Calculated properties

crystal & space group & functional & result \\
\hline
GdCoAl5 & P4/mmm & DFT-r2SCAN & dip position in the reflection spectrum 610 nm; reflectance at the dip 46 % \\
Sc6PtAs2Se3 & C2/m & DFT-r2SCAN & partial DOS of Sc 3d states at EF per eV and Sc atom 0.82; partial DOS of Pt 5d states at EF per eV and Pt atom 0.10; partial DOS of As 4s states at EF per eV and As atom 0.003; partial DOS of As 4p states at EF per eV and As atom 0.058; partial DOS of Se 4p states at EF per eV and Se atom 0.072 \\
Ba2RuRhGa6 & Immm & DFT-r2SCAN & interband contribution to ε2 at 3 eV 17; interband contribution to ε2 at 5 eV 6.0 \\
LiLu(CO3)2 & R-3 & DFT-r2SCAN & E above hull 0.0 meV per atom; energy of cohesion 6.09 eV per atom; density 4.83 g/cm³ \\
SrGa4Al2 & Immm & DFT-r2SCAN & R at λ = 450 nm 62 %; R at λ = 550 nm 65 %; R at λ = 633 nm 63 %; R at λ = 650 nm 62 % \\
C20H12Cd3N2O12 & P-1 & r2SCAN+rVV10 & effective electron mass at 17° to the ab-plane normal 2.2 m_0; electron mass 15° off the [11̄0] direction 3.8 m_0; electron mass 21° off the [111] direction 9.3 m_0 \\
MgAu4Zn5 & C2/m & DFT-r2SCAN & stiffness coefficient c11 151 GPa; stiffness coefficient c12 117 GPa; stiffness coefficient c13 77.2 GPa; stiffness coefficient c22 175 GPa; stiffness coefficient c23 79.6 GPa; stiffness coefficient c33 132 GPa \\
Nb₂YCaO₇ & Imma & DFT-r2SCAN & Vzz(Ca) -6.96 ×10²¹ V/m²; (Vxx − Vyy)/Vzz at the Ca site 0.18; Ca quadrupolar coupling magnitude 6.86 MHz; highest-frequency Ca NQR line 1.47 MHz; Vzz(Y) -15.8 ×10²¹ V/m²; (Vxx − Vyy)/Vzz at the Y site 0.18 \\